{"formula": "beta-Ga2O3", "sg": "C2/m", "case": "C on O's site next to Ti on Ga's site, charge 0, spin 1/2, on the Ga site with 6 O at a mean 2.00 Å and the O site with 3 Ga at a mean 1.87 Å, about Cs symmetry, nucleus: Ti with 1 C at 1.91 Å and 5 O at 1.92 to 2.15 Å, part of the defect, 1.91 Å from the atom with the most spin", "xc": "DD-PBE0 on HSE06 geometries", "remark": "not checked against measurements; this charge is never the stable one", "quadrupole coupling constant eQV_zz/h for titanium-47 [MHz]": -45.9}
{"formula": "the aqueous oxidation of the Si-Si bond of SiH(SiH3)(OH)-SiH3 (a cluster model of silicon) by ClO⁻", "case": "3 further explicit waters, etchant at 1 mol/L, one-step oxidation", "xc": "ωB97M-V/SMD//B3LYP-D4", "remark": "this method missed its lab check; the change with temperature is unreliable; only the oxidant's O transfer was searched, and its Cl transfer may be much faster", "Δ‡G at 80 °C (greatest increase from the reactants or any preceding local minimum) [kJ mol⁻¹]": 47.7, "log10 of the Eyring rate constant per bond (s⁻¹) at 80 °C and 1 M etchant": 5.8}
{"formula": "reaction Ir(hfac)(CO)2(g) → Ir(s) + 15/4 C(s) + 5/4 CF4(g) + 2 CO2(g) + HF(g)", "case": "hfac: hexafluoroacetylacetonate", "xc": "r2SCAN+rVV10//rev-vdW-DF2", "remark": "this method missed its lab check, putting depositions too far uphill", "electronic contribution to the reaction energy [eV]": -3.36, "reaction free energy ΔG(T = 200 °C, p_i = 1 bar for each gas) [eV]": -5.46, "reaction free energy ΔG(T = 300 °C, p_i = 1 bar for each gas) [eV]": -5.87, "reaction free energy ΔG(T = 400 °C, p_i = 1 bar for each gas) [eV]": -6.27}
{"formula": "gaseous SF5Br", "case": "name: bromopentafluorosulfur", "xc": "G0W0@ωB97X-D3(BJ)//ωB97X-D3(BJ)", "binding energy of the occupied level numbered 1 from the HOMO, degenerate sets counted once [eV]": 11.9, "binding energy of the occupied level numbered 2 from the HOMO, degenerate sets counted once [eV]": 13.9, "binding energy of the occupied level numbered 3 from the HOMO, degenerate sets counted once [eV]": 15.5, "binding energy of the occupied level numbered 4 from the HOMO, degenerate sets counted once [eV]": 16.0, "binding energy of the occupied level numbered 5 from the HOMO, degenerate sets counted once [eV]": 16.7, "binding energy of the occupied level numbered 6 from the HOMO, degenerate sets counted once [eV]": 17.2}